Computed values

EtNH2 adsorbed on α-cristobalite SiO2(101) with 4.9 single silanols per nm², coverage 0.61 per nm², intact / rev-vdW-DF2//r2SCAN+rVV10 (remark: the same calculation in r2SCAN+rVV10 missed its lab check) / energy of adsorption, negative when adsorption is favorable: -0.88 eV
XeF$_{2}$ on monoclinic HfO$_{2}$(001) after fluorination to 7.6 bridging F per square nanometre, coverage 0.95 per nm², intact / ωB97M-V//r2SCAN+rVV10 (remark: not checked against measurements; one of several forms of this termination; the surface is metastable, as it has a lower form; at best metastable, as a reacted form is lower in r2SCAN+rVV10) / energy of adsorption, negative when adsorption is favorable: -1.14 eV
EtNH2 adsorbed on bare anatase TiO2(101), coverage 0.86 per nm², intact / RPBE-D3//r2SCAN+rVV10 / energy of adsorption, negative when adsorption is favorable: -1.39 eV
SiMe2(NMe2)2 adsorbed on fluorinated α-Al2O3(0001), with 15.3 bridging F per nm², coverage 0.73 per nm², intact / rev-vdW-DF2//r2SCAN+rVV10 (remark: not checked against measurements) / energy of adsorption, negative when adsorption is favorable: -0.39 eV
B$_{2}$H$_{6}$ on an initially clean (100) surface of TiN, coverage 0.86 per nm², intact / vdW-DF2 (remark: the same calculation in r2SCAN+rVV10 missed its lab check) / energy of adsorption, negative when adsorption is favorable: -0.34 eV
H$_{2}$S adsorbed on a β-Si$_{3}$N$_{4}$(0001) surface terminated with 6.0 OH nm⁻² and 6.0 NH nm⁻², coverage 0.67 per nm², intact / r2SCAN+rVV10 (remark: not checked against measurements; the surface is metastable, as it has a lower form) / energy of adsorption, negative when adsorption is favorable: -0.33 eV
AlCl3 adsorbed on Br-terminated Si(100)-(2×1) with one Br per dimer atom, coverage 0.85 × 10¹⁴ cm⁻², molecular state / RPA@PBEsol//r2SCAN+rVV10 (remark: not checked against measurements; counts from the monomer, though the vapour can be largely dimers) / energy of adsorption, negative when adsorption is favorable: -0.38 eV
CH$_{2}$C(OH)CHCO adsorbed on the Ru(0001) surface / r2SCAN+rVV10//rev-vdW-DF2 (remark: the same calculation in rev-vdW-DF2 missed its lab check) / E$_{ad}$ (negative = bound): -4.00 eV / formation energy (gas-phase references: CH$_{4}$, H$_{2}$O, H$_{2}$): 3.82 eV